Calculated properties

| Crystal | Space group | Case | Method | Remark | f_res,min from the phonon scattering phase shifts, sharp or broad resonance [THz] |
|---|---|---|---|---|---|
| 4H-SiC | - | Br_C, polytype 4H, h site of the C sublattice, defect charge +3 | PBEsol (partly with r²SCAN force constants) + T-matrix | not checked against measurements; the defect's scattering is probably a little low; a charged defect's resonance can depend on the cell's size; from a small supercell, whose images affect the defect strongly | 4.7 |
| ZnInGaO4 | R3m | Zr on Ga's site, ordered model, charge +1 | r²SCAN + T-matrix | not checked against measurements; the defect's scattering is probably a little low; a charged defect's resonance can depend on the cell's size; the real, disordered material conducts heat much less well | 3.0 |